Computed values

Within HSE06+D3, C10H12N2O8Se2 in P-1 is found to have a theoretical bandgap of 5.26 eV.

Fe2Au6Ni in C2/m was studied in r2SCAN meta-GGA, where its net magnetic moment μ equals 0.84 μ_B/atom.

Within DFT-LDA, Ag3TiF7 in R3m (remark: doubtful) is found to have a directional harmonic mean hole mass ⟨1/mh*⟩⁻¹ of 3.161 m_e.

PdAgZnGa in F-43m was studied in r2SCAN meta-GGA, where its K0 equals 131 GPa.

Within DFT (PBEsol), LaY2Zn6Al6 in Fmmm is found to have a K0 of 87 GPa.

Within HSE06+D3(BJ), P2Te3 in C2/m (remark: doubtful: it includes the strain energy of another functional's geometry) is found to have a formation energy of 0.21 eV per atom.

C20H8Br2Mn2O8S2 in P-1 was studied in DFT-LDA, where its atomic volume equals 12.2 Å3/atom.

TaRu in Cmcm was studied in OFR2, where its DOS within ~0.2 eV of EF equals 0.644 states/eV per atom and its average electron speed at the Fermi level equals 4.086 10⁵ m/s.